Simulation summary

| Formula | Symmetry | System | Functional | Remark | Result | experiment |
|---|---|---|---|---|---|---|
| Ga4AlPN3Sb | Cm | - | r²SCAN+SOC | doubtful: it includes the strain energy of another functional's geometry | formation energy -0.29 eV per atom | - |
| Mg2Bi2S4BrCl | Cm | - | r²SCAN | - | mean electron effective mass 0.44 electron masses | - |
| trigonal BaSi2 | - | - | LDA | - | density of states within about 0.2 eV of the Fermi level 0.327 states/eV per atom; mean Fermi velocity 5.676 10⁵ m/s; Drude plasma energy (mean over directions) 3.774 eV; Drude plasma energy (in the basal plane) 3.979 eV; Drude plasma energy (along c) 3.326 eV; resistivity times mean free path, ρλ (mean over directions) 24.32 10⁻¹⁶ Ω m² | - |
| Ta2V3Mn | R-3m | in the Zr2V3Mn lattice | r²SCAN | - | calculated band gap 0.00 eV | - |
| Al2PAs | P3m1 | at 1 GPa | r²SCAN | - | calculated smallest direct gap 2.511 eV | - |
| Fr2MnCdBrCl5 | Cm | - | HSE06 | - | highest zone-centre vibration of the computed cell 247.2 cm⁻¹; largest spin moment on one atom 4.619 μB; energy of mixing from Fr2Mn2BrCl5 and Fr2Cd2BrCl5 in the Amm2 structure 0.601 meV/atom | - |
| In4BSb5 | R3m | - | GGA-PBEsol | - | volume 31.2 Å³ per atom | - |
| RhNbO4 | Cmmm | - | r²SCAN | - | density of states within about 0.2 eV of the Fermi level 0.142 states/eV per atom | - |
| Zr2InAl | Cmmm | - | GGA-PBEsol | without LO-TO splitting | highest zone-center phonon frequency 263 cm⁻¹ | - |
| Ca2RhAgN | P4/mmm | - | HSE06 | - | bulk modulus 78 GPa | - |
| ZrCu2Sn2 | I4/mmm | - | GGA-PBEsol | - | bulk modulus 107 GPa | - |
| BeHg3Te4 | P-43m | - | r²SCAN | - | volume 31.8 Å³ per atom | - |
| FrYSe2 | R-3m | - | LDA | - | calculated band gap 1.67 eV | - |
| YAgOSe | P4/nmm | - | r²SCAN | - | formation energy -2.19 eV per atom | - |
| Ga3BNSb3 | Cm | - | MACE-MPA-0 (machine-learned potential) | doubtful: it relaxed to a cell whose proportions differ from the given one's by over 8% | lowest optical phonon at the zone centre (negative if imaginary) 46.23 cm⁻¹ | - |
| SnHg2TeSSe | P21 | - | GGA-PBEsol | - | lowest optical phonon at the zone centre (negative if imaginary) 22.66 cm⁻¹; mean electronic relative permittivity 10.93; long-wavelength refractive index (mean over directions) 3.306 | - |
| IrNiSi2 | Pmc21 | - | MACE-MPA-0 (machine-learned potential) | - | formation energy -0.59 eV per atom | - |
| BaMnAs | P4/nmm | - | HSE06 | doubtful: it relaxed to a cell whose proportions differ from the given one's by over 8% | volume 31.0 Å³ per atom | - |
| GdGeO | C2/m | on the lattice of GdSiO | HSE06 | - | calculated band gap 1.30 eV | - |
| SnS2 | P21/c | - | HSE06+D3(BJ) | - | calculated band gap 2.67 eV | SnS2 (P-3m1): band gap 2.28 eV (single crystal, 300 K, indirect, XPS and IPES) |
| LaZn3Si | I4mm | - | GGA-PBEsol | - | volume 18.2 Å³ per atom | - |
| MgGeP2O8 | C2/m | -1% strain applied along the [001] axis | GGA-PBEsol | - | volume 10.5 Å³ per atom | - |
| Ge2SiN4 | Imma | (001) plane strained biaxially by -2.25% | HSE06 | - | calculated band gap 3.59 eV | - |
| MgFePt2 | P4/mmm | +0.5% biaxial strain in the (001) plane | r²SCAN | without LO-TO splitting | highest zone-center phonon frequency 306 cm⁻¹ | - |